With HSE06 hybrid DFT, we obtain for BeBaSiO4 (Cm) a calculated minimum vertical gap between the valence and conduction bands of 6.38 eV and a calculated electronic band gap Eg with SOC included of 6.32 eV.
Calculations on In8Se (I4/mmm) with HSE06 hybrid DFT yield a calculated VBM–CBM gap of 0.00 eV.
With r2SCAN meta-GGA, we obtain for Al5Ag5La2 (Pmmm) a formation energy from the elements of -0.39 eV/atom.
Calculations on an Al5Ba(10-10) slab (P6/mmm) with GGA-PBEsol yield a work function Φ of 2.85 eV.
With HSE06 hybrid DFT, we obtain for GdV2O4 (Pnma) a calculated VBM–CBM gap of 1.62 eV.
Calculations on Fe2Pt3Al (Cmmm) (elements: metals) with r2SCAN meta-GGA yield an energy cost of the most favourable interchange of two atoms of different species of 0.13 eV.
Calculations on Sn2Ag3Li3 (R3m) with r2SCAN meta-GGA yield a bulk modulus K of 60 GPa.
With r2SCAN meta-GGA, we obtain for PdDy2Ge (P2_1/m) (remark: 4f levels left out) a calculated VBM–CBM gap of 0.00 eV.
Calculations on Mn23ZnF48 (P1) with r²SCAN+U yield a calculated VBM–CBM gap of 3.61 eV.
With r2SCAN meta-GGA, we obtain for Tb2Ir2Be (C2/c) a volume of 19.0 Å³ per atom.
Calculations on a Be4LiP3(0001) slab (R-3m) with r2SCAN meta-GGA (remark: may be polar) yield a surface energy of 1.17 J/m2.
Calculations on Ga2SiS (P-4m2) with r²SCAN+rVV10 yield a mass density of 3.87 g cm⁻³, a signed distance to the hull of all other phases (positive above) of 83 meV/atom and an energy of cohesion of 3.79 eV/atom.
With HSE06 hybrid DFT, we obtain for Sc11Cu12YSr12Se36 (C2/m) a calculated electronic band gap Eg with SOC included of 1.49 eV.
Calculations on ilmenite zinc tin trioxide with DD-r²SCANH with spin-orbit coupling yield a minimum direct energy gap less the fundamental gap with the dielectric-dependent hybrid DD-r²SCANH of 0.07 eV.
Calculations on a TlMgBa3(010) slab (Cmcm) with r²SCAN+rVV10 yield a surface energy of 0.31 J/m2.
Calculations on Cs3Te2S (C2/m) with r²SCAN+rVV10 yield a formation energy from the elements of -1.05 eV/atom.
With r²SCAN+rVV10, we obtain for CdSHBr (P6_3mc) a magnetization M of 0.00 μB/atom.
Calculations on Ga2Y (P6/mmm) with GGA-PBEsol yield a mass density of 6.26 g cm⁻³, a signed distance to the hull of all other phases (positive above) of -39 meV/atom and an electronic density of states at the Fermi level N(EF) of 0.40 per eV per atom.
Calculations on Sc24MnSe24S23 (P1) with r2SCAN meta-GGA (remark: the magnetic order is undecided) yield a magnetization M of 0.07 μB/atom.
With HSE06 hybrid DFT, we obtain for KBO2 (R-3c) a calculated minimum vertical gap between the valence and conduction bands of 6.13 eV.
With HSE06 hybrid DFT, we obtain for Hf4CuN3 (R-3m) a calculated VBM–CBM gap of 0.00 eV.
With r2SCAN meta-GGA, we obtain for Cd5RuDy6 (Cmmm) a bulk modulus K of 68 GPa.
With r²SCAN+rVV10, we obtain for YInTe3 (C2/m) a volume of 36.0 Å³ per atom.
Calculations on interstitial Na in Cu2HgSnS4 (I-42m) with the study of a defect (r²SCAN, against HSE06's band edges) yield an E_f(defect) at EF = (EV + EC)/2 for the most favorable chemical potentials of 1.61 eV and an interstitial formation energy at mid-gap (elemental reference) of -0.51 eV.
Calculations on a Zn2MgTe3(010) slab (Cc) with r2SCAN meta-GGA (remark: on (010), C next to Zn, H to Te) yield an energy of dissociatively adsorbed CH4 with adjacent fragments, using the r²SCAN functional of 1.70 eV.
Calculations on Zn3Pd5Sr4 (P-6m2) (compare: mixture) with PBEsol against the same mixture relaxed again yield a PBEsol energy relative to the mixture of competing phases of 86 meV/atom.
With r²SCAN+U, we obtain for Fe21O23 (P1) a volume of 10.4 Å³ per atom.
With r2SCAN meta-GGA, we obtain for a CuZrSiAs(112) slab (P4/nmm) a surface energy of 1.40 J/m2.
Calculations on Zr30CN36 (Cm) (NSP calculation) with r2SCAN meta-GGA yield a formation energy from the elements of -1.74 eV/atom.
With r²SCAN+rVV10, we obtain for a Bi2Ca3O(110) slab (Cmcm) a surface energy of 0.69 J/m2.
Calculations on a neutral Mg vacancy in Mg3Ga2Se6 (C2) (Mg-rich) with r²SCAN+rVV10 yield a defect formation energy of 4.64 eV.
With HSE06 hybrid DFT, we obtain for defect chalcopyrite mercury selenogallate a calculated VBM–CBM gap of 1.90 eV. When it is measured, the band gap is 1.95 eV (single crystal, photoelectric measurements).